When CaTa2N2 (P-3m1) (no spin) is calculated with r²SCAN, the formation energy is -1.05 eV atom⁻¹.

We ran r²SCAN on Co₃Al₃Si₄ (No. 229) and found that its formation energy is -0.35 eV atom⁻¹.

When AgCuHgGeTe4 (I-4) is calculated with r²SCAN, the formation energy is -0.14 eV atom⁻¹.

We ran r²SCAN on CdSbAs (No. 33) and found that its formation energy is -0.09 eV atom⁻¹.

When Pb2GeTa4O13 (P21) is calculated with r²SCAN, the formation energy is -2.62 eV atom⁻¹.

When PtGeIrAsS2 (Pc) is calculated with r2SCAN+rVV10, the formation energy is -0.68 eV atom⁻¹.

We ran r2SCAN+rVV10 on Re₂AlB₂ (No. 65) and found that its formation energy is -0.25 eV atom⁻¹.

When ThVO4Br (C2/m) is calculated with r2SCAN+rVV10, the formation energy is -3.04 eV atom⁻¹.

We ran r²SCAN on Cs₄Hf₃O₇(O₂) (No. 11) and found that its formation energy is -2.66 eV atom⁻¹.

When CsIn₂SbAs (No. 107) is calculated with r²SCAN, the formation energy is -0.43 eV atom⁻¹.

We ran r²SCAN on TiNbCd₂ (No. 99) and found that its formation energy is 0.00 eV atom⁻¹.

When MgAl3Si4 (Im-3m) is calculated with r²SCAN, the formation energy is 0.36 eV atom⁻¹.

We ran r2SCAN+rVV10 on PbBi₂ (No. 164) and found that its formation energy is 0.07 eV atom⁻¹.

When Sr₃Pb₂Ti₆SnO₁₈ (No. 38) is calculated with SCAN, the formation energy is -3.00 eV atom⁻¹.

We ran r²SCAN on Pd19Pt2Au6O30 (Cmmm) and found that its formation energy is -0.47 eV atom⁻¹.

We ran r²SCAN on MgHgZn₂S₄ (No. 121) and found that its formation energy is -0.94 eV atom⁻¹.